Calculated properties

LDA on r2SCAN+rVV10 geometries predicts that a slab model of the orthorhombic Pca21 HfO2 (011) surface (free-standing, 8 cation layers) (polar axis c, with 3 H2O taken up on each face and 1 × (H⁺ taken off on the positive face and H⁺ added on the negative face) per 37 Å² cell) (remark: not checked against measurements; some molecules are loosely bound and turn easily; sensitive to the arrangement of H) has a vacuum level at the polarization's positive face minus that at its negative face of -0.20 eV. PBEsol + non-self-consistent spin-orbit coupling on rescaled r2SCAN geometries gives a free-standing 0.5 nm thick (100) film of Nb (Im-3m) (3 atomic layers, 300 K, current along [011]) (remark: not checked against measurements) a ballistic conductance per width of 7.38 G₀/nm, a ballistic conductance per cross-sectional area of 1.16 ×10¹⁵ S/m², a ratio to the bulk's ballistic conductance per area of 0.606 and a ratio to the bulk's conductivity (at the same constant relaxation time) of 0.509. ωB97M-V//ωB97X-D3(BJ) predicts that gaseous CF3OCFCF (remark: not checked against measurements; a ground state's spin is unsure) has an adiabatic ionization energy of 9.42 eV. HSE06 ΔSCF on r2SCAN+rVV10 geometries predicts that a B atom (bonded to 3 Cl, and to O of the surface) of intact adsorbed BCl3 on hydroxylated α-Al2O3(0001) slab carrying 15.3 bridging OH groups per square nanometer of surface (coverage 0.73 per nm²) (remark: not checked against measurements; a bond of the surface opens) has a core-level B 1s binding-energy shift (relative to B bonded to 3 Cl in gaseous BCl3) of -2.67 eV. r2SCAN+rVV10 predicts that single Re adatom on a free-standing pristine 1H-WS2 monolayer (where it lands, in a periodic sheet of 81 atoms) has a highest filled level relative to the vacuum (on the atom's side) of -4.97 eV and a lowest empty level relative to the vacuum (on the atom's side) of -4.27 eV. rev-vdW-DF2 predicts that P in place of one Si atom in the top plane of the Si-terminated MnP-type RhSi(011) surface (axes b < a < c) (remark: this method missed its lab check on pure metals) has a substitution energy (P taken from gaseous PH3 minus 3/2 H2, Si returned to solid Si) of -0.36 eV and a segregation energy (from the like site 4.2 Å deep, negative if this site is favored) of -0.20 eV. DD-RSH-CAM predicts that the Cr_{As} defect in As2Se3 (C2/m, No. 12) (on the 4i site with 6 Se neighbours at a mean 2.68 Å) (remark: less sure for a partly filled d or f shell; a charge may not be stable; this method missed its lab check) has a transition level above valence band (0/-1) of 0.88 eV and a transition level below conduction band (0/-1) of 0.05 eV. transition-state theory on r2SCAN+rVV10 gives the reaction [C4H3S]* + MoO2Cl2 → Cl* + [C4H3S]MoO2Cl* at a full inhibitor layer of thiophene (bound by thiophene → C4H3S* + ½ H2; 3.9 per nm²) on bare (100) face of TiN (1.78 nm² cell, gas at 10 Pa) (remark: not checked against measurements; its electronic state is in doubt; with estimated vibrations) a log10 of the forward rate per site in s⁻¹, ignoring the reverse reaction (400 °C) of 4.2. HSE gives the Li_{i} defect in quartz (SiO2) (P3221, No. 154) (net spin 0 μB at charge +1 and 1 μB at charge 0) (remark: one charge is never the lowest (negative U); from an extrapolated curve; such barriers missed their lab check, and real ones can be far lower) a classical capture barrier from the configuration-coordinate curves (electron capture at charge +1) of 0.49 eV, a Marcus capture barrier (electron capture at charge +1) of 0.51 eV and a Marcus capture barrier (hole capture at charge 0) of 2.00 eV. optB88-vdW//rev-vdW-DF2 predicts that the dissociation of adsorbed HCOOH into adsorbed HCOO and H on CH3C-precovered Rh(111) (4.0 CH3C per nm²) (1.01 nm² cell) (remark: the same calculation in rev-vdW-DF2 missed its lab check on clean surfaces' barriers) has an activation barrier from the adsorbed reactant of 0.25 eV, a reverse activation barrier from the separately adsorbed products of 0.89 eV and an energy of the transition state less that on the clean surface, both relative to the gas of -0.20 eV. ωB97M-V//ωB97X-D3(BJ) gives the gas-phase dissociation SnH2(NCMe) → SnH(NCMe) + H (NCMe: acetonitrile) (remark: not checked against measurements) a bond dissociation energy at 0 K of 2.72 eV. r2SCAN-D4//ωB97X-D3(BJ) predicts that the W(NH2)⁻ + NH2 channel of dissociative attachment to W(NH2)2 in the gas phase (remark: not checked against measurements; a ground state's spin is unsure) has a thermochemical threshold energy at 0 K of 3.50 eV. r2SCAN with HSE06 band edges gives the Rh_{Ga} defect in β-Ga2O3 (C2/m, No. 12) (on the 4i site with 6 O neighbours at a mean 2.00 Å) a zero phonon line (electron capture at charge +1) of 2.38 eV, a relaxation energy (electron capture at charge +1) of 0.71 eV, a mean phonon energy (electron capture at charge +1) of 79 meV, a lower bound on the Huang Rhys factor (electron capture at charge +1) of 9.0, a classical barrier to nonradiative capture (electron capture at charge +1) of 1.00 eV and an emission width at 300 K (electron capture at charge +1) of 0.58 eV. HSE06 on r2SCAN geometries predicts that a Ga atom (neighbours O at 1.87, 1.88, 1.91, 1.91 and 2.09 Å; nearest metal Ga at 2.86 Å; 4.74 Å from the defect) at an O vacancy holding one H (charge 0; as H on metal; the missing O was bonded to 3 Ga; nearest metals Ga at 1.9 Å, Ga at 1.9 Å, Ga at 2.0 Å, Ga at 3.1 Å and Ga at 3.6 Å) in indium gallium oxide (amorphous, 1 In per 5 Ga) (remark: a learned potential made the glass; this form is never the stable one in HSE06) has a net s spin on the atom (in its PAW sphere) of 0.004 electrons, a net p spin on the atom (in its PAW sphere) of 0.001 electrons and a net d spin on the atom (in its PAW sphere) of 0.001 electrons. LAK on r2SCAN geometries gives an In atom (bonded to 5 O at 2.03 to 2.21 Å) in indium zinc oxide (amorphous, 1 In per 1 Zn) (defect-free, quenched sample 2) (remark: such values missed their lab check, which had only other elements; a learned potential made the glass; the sign means little, as η is near 1) a quadrupole coupling C_Q of ¹¹⁵In of 197 MHz. r2SCAN on HSE06 geometries predicts that the F_{C}-V_{Si} associate in 4H-SiC (P63mc, No. 186) (4H polytype, charge 0, spin 1/2, on the hexagonal site of C and the quasi-cubic site of Si, about C1 symmetry, nucleus: C with 3 Si at 1.78 to 1.80 Å, 3.34 Å from the atom with the most spin) (remark: in a test radical the isotropic part was over 25% off the all-electron value) has an isotropic ¹³C hyperfine coupling a of 49.5 MHz and an axial ¹³C hyperfine coupling b (A∥ = a + 2b) of 16.9 MHz. r2SCAN+rVV10 predicts that Al0.67Sc0.33N (wurtzite), Ga content 33.3% of cation sites (stress-free, one quasi-random Sc16Al16Ga16N48 cell, single domain) (remark: this method missed its lab check) has a piezoelectric constant d33 of 16.6 pm/V, a piezoelectric constant d31 of -6.3 pm/V, a piezoelectric constant d15 of -2.9 pm/V and a piezoelectric constant d33,f of a clamped film (along c) of 9.35 pm/V. LAK ΔSCF on r2SCAN geometries gives an O atom (neighbours Ga at 1.85 Å (which has 4 O), Zn at 2.02 Å (4 O), Zn at 2.03 Å (4 O), Zn at 2.20 Å (4 O); 2.89 Å from the defect) at an O vacancy (charge 0; the missing O was bonded to 2 Ga and 1 Zn; nearest metals Ga at 1.5 Å, Ga at 1.6 Å, Zn at 2.0 Å, Zn at 2.7 Å and Zn at 3.6 Å) in amorphous Ga-Zn oxide (Ga:Zn = 1:2) (remark: not checked against measurements; a learned potential made the glass) a core-level O 1s binding-energy shift (relative to its element's mean in the defect-free film) of 0.09 eV. HSE06-D3(BJ)//r2SCAN+rVV10 gives the etch step F(g) → F (on the site's own Ge), with none of the surface's bonds parted (the first reaction of F• near the Ge-Ge back bond of (*Ge)2GeF2; once the site has reacted with 1 F2) on Si0.5Ge0.5(100)-(2×1), with one F on each dimer atom (1.22 nm² cell) (remark: not checked against measurements; its electronic state is in doubt; one random arrangement of the alloy) a reaction energy (from the separated reactants to the product) of -2.62 eV. r²SCAN predicts that N on O's site in amorphous InGaZnO4 (cooled at 270 K/ps) (at an O site originally bonded to Ga at 1.90 Å, Zn at 1.98 Å, Zn at 2.05 Å, In at 2.19 Å) (remark: a learned potential made the glass; not checked against measurements, and a related check on crystals missed; one site in one model) has a transition level above valence band (+1/-1) of 0.89 eV. PBEsol on HSE06 geometries predicts that the V_{Y} defect in cubic Y2O3 (charge +1, spin 1, on the Y site with 6 O at a mean 2.28 Å, about C1 symmetry, nucleus: Y with 6 O at 2.21 to 2.33 Å, 2.28 Å from the atom with the most spin) (remark: the state is in doubt; the isotropic part lacks core polarization) has an isotropic ⁸⁹Y hyperfine coupling a of 2.72 MHz and an axial ⁸⁹Y hyperfine coupling b (A∥ = a + 2b) of 0.07 MHz. B2GP-PLYP-D3(BJ)//ωB97X-D3(BJ) predicts that dissociative electron attachment to gas-phase AlCl(SH) yielding Al(SH)⁻ + Cl (remark: not checked against measurements) has a thermochemical threshold energy at 0 K of 3.05 eV. rev-vdW-DF2 gives the band of the Si-H stretch of SiH bonded to three Si (3 modes per cell) at the reacting site after the step SiH2Cl2(g) → SiHCl2* + H* (at two neighbouring top atoms (bare Si and bare Si)) on otherwise hydrogen-terminated Si(111) surface (1.2 nm² cell) (remark: the product may have lower forms) a harmonic wavenumber (intensity-weighted mean) of 2099 cm-1. transition-state theory on rev-vdW-DF2//r2SCAN+rVV10 gives the reaction PH3 → PH2* + H* on H/Ge(100)-(2×1) at one H per dimer atom (1.28 nm² cell, gas at 10 Pa) (remark: this method missed its lab check on sticking probabilities; the product can fall back, so it assumes a further step that takes 1 s) a log10 of the net rate per site in s⁻¹, ignoring competing reactions (150 °C) of -11.3, a log10 of the net rate per site in s⁻¹, ignoring competing reactions (250 °C) of -10.9, a log10 of the net rate per site in s⁻¹, ignoring competing reactions (350 °C) of -11.0 and a log10 of the net rate per site in s⁻¹, ignoring competing reactions (450 °C) of -11.0.